Simulation summary

| Compound | Symmetry | Theory | Highest mode slope [cm-1/GPa] | Highest mode Gruneisen parameter | Least Gruneisen parameter of modes from 50 cm-1 | Bulk modulus [GPa] |
|---|---|---|---|---|---|---|
| LaPdSn | P-62m | DFT (r2SCAN) | 4.0 | 2.10 | 1.5 | 87 |